| Compound | Symmetry | Functional | Result |
|---|---|---|---|
| AsHfSi | P4/nmm | the Boltzmann equation for a metal (r²SCAN, scaled by Ziman's formula, with PBEsol's spin-orbit correction) | phonon-limited resistivity at 77 K from the Ziman formula (r2SCAN, including any spin-orbit correction) 2.63 μΩ·cm |
| wurtz-stannite AgCd₂GaS₄ | - | r2SCAN | lattice thermal conductivity along the most conductive direction at 300 K (BTE, r2SCAN) 2.06 W/mK |
| KPt2Se3 | R-3m | r2SCAN | B_0 31 GPa |
| Ca₂GeN₄Si | Pc | r2SCAN | phononic thermal conductivity κ_ph parallel to the crystallographic a axis at 300 K from the BTE at the r2SCAN level 10.55 W/mK; r2SCAN lattice thermal conductivity κ_L in the b direction at 300 K from the phonon Boltzmann equation 12.21 W/mK; lattice thermal conductivity along the c axis at 300 K (BTE, r2SCAN) 16.53 W/mK; MFP below which phonons contribute 50% of κ_lat at 300 K (r²SCAN, BTE) 106.2 nm; isotopically pure average lattice thermal conductivity at 300 K (r2SCAN, BTE) 13.29 W/mK; proportion of heat-carrying phonon scattering due to four-phonon interactions in an r2SCAN BTE calculation at 300 K 5.4 % |
| Cr₄InNiSe₈ | F-43m | r2SCAN | heat of formation -0.75 eV/atom |
| GeSi₃ | P-4m2 | HSE06 | theoretical VBM–CBM gap 0.92 eV |
| H₂Sn₃Ti₇ | Cmmm | r2SCAN | average volume per atom 15.3 Å³ per atom |
| BiFeO | P2/c | r²SCAN+rVV10 | ω_p,mid/ω_p,max (principal values) 0.68; solar absorptance α_s (flat surface) 26 %; visible light transmittance of a film 10 nm thick 32 %; localised surface plasmon Q factor (−ε_1/ε_2) for 633 nm light 0.71; reflectivity at 633 nm 75 %; difference in reflectivity between polarization directions at a wavelength of 633 nm 36 points |
| sodium orthostannate | P-1 | r2SCAN | net magnetization 0.00 Bohr magnetons per atom |
| Bi₃Ni₂ | R-3c | r²SCAN+rVV10 | heat of formation 0.01 eV/atom |
| KNa2VO4 | I-42m | r²SCAN+rVV10 | average volume per atom 14.6 Å³ per atom |
| KO₇SbZn₄ | P6₃mc | Boltzmann equation in r²SCAN | ratio of coherence conductivity κ_c to total lattice thermal conductivity κ_L at 300 K (BTE with the r2SCAN functional) 8.41 %; κ_L anisotropy (max/min) at 300 K from the r²SCAN phonon BTE 1.08; r2SCAN BTE phonon thermal conductivity κ_ph in the direction of poorest heat conduction at 300 K 4.41 W/mK; mean ratio of phonon line width to phonon frequency at 300 K (DFT-BTE, r2SCAN) 2.19 %; directionally averaged lattice contribution to the thermal conductivity at 300 K (DFT, r2SCAN) 4.66 W/mK |